monoclinic HfO2, titanium atom occupying a hafnium lattice site complexed with an oxygen vacancy by HSE06 → transition level above valence band (+2/+1) 3.08 eV, transition level below conduction band (+2/+1) 2.61 eV, transition level above valence band (+1/0) 4.17 eV, transition level below conduction band (+1/0) 1.52 eV, transition level above valence band (0/-1) 4.48 eV, transition level below conduction band (0/-1) 1.21 eV
4H-SiC, silicon-on-carbon antisite defect complexed with a carbon vacancy by HSE06 (remark: Si_C–v_C can rearrange into a lower defect) → transition level above valence band (+2/+1) 1.21 eV, transition level below conduction band (+2/+1) 1.93 eV, transition level above valence band (+1/0) 1.31 eV, transition level below conduction band (+1/0) 1.83 eV, transition level above valence band (0/-1) 2.73 eV, transition level below conduction band (0/-1) 0.41 eV
rock salt ScN (Fm-3m, #225), magnesium atom occupying a scandium lattice site by DD-RSH-CAM → transition level above valence band (0/-1) 0.00 eV, transition level below conduction band (0/-1) 0.95 eV
Na2MgSi5O12 (P2/c), Na vacancy, site 2e at 0 0.05 0.25 by HSE06 (remark: further charges may be stable) → transition level above valence band (0/-1) 0.94 eV, transition level below conduction band (0/-1) 6.07 eV
Ca2Al2O5 (Ima2), interstitial Ca by r²SCAN with HSE06 band edges (remark: further charges may be stable) → transition level above valence band (+2/0) 4.52 eV, transition level below conduction band (+2/0) 0.78 eV
YMo2SbO9 (C2/c, #15), hydrogen in an interstitial position by r²SCAN with HSE06 band edges → transition level above valence band (+1/0) 2.81 eV, transition level below conduction band (+1/0) 1.42 eV, transition level above valence band (0/-1) 3.20 eV, transition level below conduction band (0/-1) 1.03 eV
β-V2O5, vanadium vacancy, site 2e at 0.74 0.25 0.22 by HSE06 → transition level above valence band (+1/0) 0.61 eV, transition level below conduction band (+1/0) 2.28 eV, transition level above valence band (0/-1) 1.35 eV, transition level below conduction band (0/-1) 1.54 eV, transition level above valence band (-1/-2) 2.42 eV, transition level below conduction band (-1/-2) 0.47 eV
MgCd3Te4 (Amm2, #38), hydrogen in an interstitial position by r²SCAN+rVV10 with HSE06 band edges → transition level above valence band (+1/-1) 1.00 eV, transition level below conduction band (+1/-1) 0.92 eV